Computed values

dissociation of adsorbed CH3NCH2 into adsorbed CH3NCH and an adsorbed H atom on Si-terminated IrSi(011) (axes b < a < c)
functional: rev-vdW-DF2
remark: this method missed its lab check
barrier height from the adsorbed reactant to the transition state: 0.35 eV
apparent activation barrier, referenced to the gas-phase reactant: -1.35 eV

CH2CHCHCH2O* dissociation to CH2CHCHCH2* + O* at the (111) surface of rhodium
functional: RPBE//rev-vdW-DF2
barrier height from the adsorbed reactant to the transition state: 0.71 eV

reaction Ru(dmbd)(CO)3* → Ru(CO)3* + dmbd* on Ru(0001) precovered with 5.0 O per nm², 1.59 nm² cell, dmbd: 2,3-dimethylbutadiene
functional: RPBE//rev-vdW-DF2
remark: the layer rearranges into a higher form than its reference, and a lower one may exist; a lower path may have been missed; only an estimate, as no saddle converged; further bonds break past the saddle
barrier height from the adsorbed reactant to the transition state: 2.64 eV
apparent activation barrier, referenced to the gas-phase reactant: 2.41 eV

*SiF3CH3 → *CH3 + *SiF3 on the Si-terminated (111) facet of NiSi2
functional: optB88-vdW//rev-vdW-DF2
remark: the same calculation in rev-vdW-DF2 missed its lab check
barrier height from the adsorbed reactant to the transition state: 1.81 eV
apparent activation barrier, referenced to the gas-phase reactant: 1.45 eV

H atom transfer from adsorbed Ru(OH) to the Al-terminated RuAl(100) surface, leaving RuO*
functional: r2SCAN+rVV10//rev-vdW-DF2
remark: the same calculation in rev-vdW-DF2 missed its lab check
barrier height from the adsorbed reactant to the transition state: 0.95 eV

elementary step AlH(CH3)* → AlH* + CH3* on CoAl(110) with mixed Al/Co termination
functional: RPBE//rev-vdW-DF2
barrier height from the adsorbed reactant to the transition state: 1.82 eV

CH2NH* → CHNH* + H* on the Al-terminated θ-CuAl2(001) surface
functional: rev-vdW-DF2
remark: this method missed its lab check
barrier height from the adsorbed reactant to the transition state: 1.42 eV
apparent activation barrier, referenced to the gas-phase reactant: -1.12 eV

Mo(CO)2(ads) → Mo(CO)(ads) + CO(ads) on Mo(110)
functional: RPBE//rev-vdW-DF2
remark: an earlier saddle may be higher; the saddle is mainly another motion than the bond's breaking
barrier height from the adsorbed reactant to the transition state: 0.39 eV